Q: What does PBEsol+U+SOC give for trigonal U3O8 (P-31m, trigonal) (remark: doubtful: it includes the strain energy of another functional's geometry)?
A: The energy relative to the Cmmm phase is 274.4 meV/atom.

Task: estimate the hybrid DFT (HSE06) result for cubic AuZn5 (F-43m, cubic) (remark: doubtful: it includes the strain energy of another functional's geometry).
Answer: energy relative to the Cmmm phase 64.12 meV/atom